{"formula": "Lu1 Na1 Po1 Te1", "sg": "P3m1, #156", "case": "3 + 3 superlattice", "xc": "r²SCAN", "electron effective mass m* [m_e]": 0.48}
{"formula": "Br1 Fr2 I4 P1", "sg": "I4mm, #107", "xc": "r²SCAN", "electron effective mass m* [m_e]": 0.61}
{"formula": "Cs2Li2HfSe4", "sg": "C222", "xc": "vdW-DF2", "electron effective mass m* [m_e]": 1.16}
{"formula": "Ca1 N4 Si2 Zn1", "sg": "I4̄, #82", "xc": "r²SCAN+D4", "electron effective mass m* [m_e]": 0.35}
{"formula": "Al1 Ga1 O6 W1", "sg": "P3̄1c, #163", "xc": "r²SCAN", "electron effective mass m* [m_e]": 1.15}
{"formula": "As2 Be1 K2 Rb2", "sg": "R3̄m, #166", "xc": "SCAN", "electron effective mass m* [m_e]": 0.28}
{"formula": "SrCaNI", "sg": "P-3m1", "xc": "r²SCAN", "electron effective mass m* [m_e]": 0.70}
{"formula": "Cu3 Rb1 Se2", "sg": "P3̄m1, #164", "xc": "mBJ", "electron effective mass m* [m_e]": 0.64}
{"formula": "Be2 Cd2 Se3 Te1", "sg": "Pm, #6", "xc": "PBEsol", "electron effective mass m* [m_e]": 0.12}
{"formula": "MgLuNO", "sg": "P4/mmm", "xc": "PBEsol", "electron effective mass m* [m_e]": 0.17}
{"formula": "I1 Mn1 O2 Sb1", "sg": "P2₁/m, #11", "xc": "mTASK", "remark": "not the ground state; doubtful", "electron effective mass m* [m_e]": 0.95}
{"formula": "Al2 S1 Si1", "sg": "I4̄2d, #122", "xc": "WC", "electron effective mass m* [m_e]": 0.33}
{"formula": "Hg2 S1 Se1", "sg": "C2/m, #12", "xc": "HSE06", "electron effective mass m* [m_e]": 0.32}
{"formula": "C6 Hf1 Si2 Ti3", "sg": "P3m1, #156", "xc": "r²SCAN-L", "remark": "doubtful", "electron effective mass m* [m_e]": 0.80}
{"formula": "Au3N", "sg": "Pm-3m", "xc": "r²SCAN", "electron effective mass m* [m_e]": 0.33}
{"formula": "La1 Mo1 N3", "sg": "Pmc2₁, #26", "xc": "LDA", "electron effective mass m* [m_e]": 1.26}
{"formula": "In1 Li1 Nb1 Rh1", "sg": "F4̄3m, #216", "xc": "WC", "electron effective mass m* [m_e]": 0.30}
{"formula": "K5 Na1 O2 Po1", "sg": "P4/mmm, #123", "xc": "r²SCAN", "electron effective mass m* [m_e]": 0.40}
{"formula": "Ba1 Ca1 O8 W2", "sg": "I4̄, #82", "xc": "WC", "remark": "doubtful", "electron effective mass m* [m_e]": 2.10}
{"formula": "CaZn2PBr3", "sg": "Pm", "xc": "r²SCAN+rVV10", "electron effective mass m* [m_e]": 0.22}
{"formula": "Cd1 F6 Si1", "sg": "Fm3̄m, #225", "xc": "PBEsol", "electron effective mass m* [m_e]": 0.55}
{"formula": "CsMgAuSeS", "sg": "C2/m", "xc": "r²SCAN+D4", "electron effective mass m* [m_e]": 0.44}
{"formula": "RbVI3", "sg": "P63/mmc", "xc": "LDA+U", "remark": "not the ground state; doubtful", "electron effective mass m* [m_e]": 0.63}
{"formula": "LaHAt2", "sg": "P63/mmc", "xc": "rVV10", "remark": "doubtful", "electron effective mass m* [m_e]": 0.88}
{"formula": "As1 Ga3 S3 Sb2 Zn3", "sg": "Cm, #8", "xc": "r²SCAN+D3(BJ)-ATM", "electron effective mass m* [m_e]": 0.16}
{"formula": "C1 Lu2 N2 O2", "sg": "P6₃/mmc, #194", "xc": "HLE16", "electron effective mass m* [m_e]": 1.29}
{"formula": "AgScS2", "sg": "I-42d", "xc": "WC", "electron effective mass m* [m_e]": 0.79}
{"formula": "Ca2 Nb1 O6 Sc1", "sg": "Fm3̄m, #225", "xc": "PBEsol", "electron effective mass m* [m_e]": 0.56}
{"formula": "As1 Na1 Sr1", "sg": "F4̄3m, #216", "xc": "r²SCAN", "electron effective mass m* [m_e]": 0.20}
{"formula": "SrSc2S4", "sg": "I422", "xc": "EV93", "electron effective mass m* [m_e]": 0.92}
{"formula": "BaMg2S3", "sg": "P-3m1", "xc": "mBJ", "electron effective mass m* [m_e]": 0.60}
{"formula": "F6 Hg1 Pt1", "sg": "R3̄, #148", "xc": "PBEsol+U", "electron effective mass m* [m_e]": 2.41}